tetragonal Rh3Ni (112) (space group I4/mmm) by RPBE → ΔE_N (RPBE) -0.32 eV, ΔE_O (RPBE) 0.41 eV, RPBE adsorption energy of N relative to that of O -0.73 eV
orthorhombic Mo4YGe2 (110) (space group Pnnm) by RPBE → ΔE_N (RPBE) -1.37 eV
hexagonal GaOs3Sc2 (0001) (space group P6_3/mmc), slab: large by RPBE → ΔE_N (RPBE) -0.63 eV, ΔE_O (RPBE) -0.89 eV, RPBE adsorption energy of N relative to that of O 0.26 eV
cubic calcium hexaboride (111) (space group Pm-3m) by RPBE → ΔE_N (RPBE) -0.47 eV
monoclinic Hf8YCaC3N7 (113) (space group P2/m) by RPBE → ΔE_N (RPBE) 0.09 eV
rock-salt ScAs (space group Fm-3m), (100) surface, slab: large by RPBE → ΔE_N (RPBE) 1.38 eV
monoclinic TaLa3N4 (100) (space group C2/m) by RPBE → ΔE_N (RPBE) 0.57 eV
cubic Mo3HfC3 (100) (space group Pm-3m) by RPBE → ΔE_N (RPBE) -1.31 eV
cubic In4Rh3RuNi4Mg4 (110) (space group P-43m) by RPBE → ΔE_N (RPBE) -0.70 eV, ΔE_O (RPBE) -0.41 eV, RPBE adsorption energy of N relative to that of O -0.29 eV
Fe3Co4Ge (space group P4/mmm), (001) surface, slab: large by RPBE → ΔE_N (RPBE) -0.54 eV
orthorhombic Ga2CuCoY2 (011) (space group Pmc2_1) by RPBE → ΔE_N (RPBE) -1.32 eV
monoclinic Al4NiCoLaCa (001) (space group P2_1/m) by RPBE (remark: relaxed again to a volume 8% larger than its try's) → ΔE_N (RPBE) -1.03 eV